First-principles data

crystal; space group; method; result
Br5CdClIrRb; #1; TM; V/N 33 Å3/atom
Hg4S2SeTe; Amm2; r2SCAN meta-GGA; "mass per unit volume 7.635 g/cm3; average nearest-neighbor distance 2.625 Å; lattice parameter a 4.353 Å; b lattice parameter 8.710 Å; c 12.31 Å; avg. NN distance at the Hg site (4 neighbors) 2.669 Å"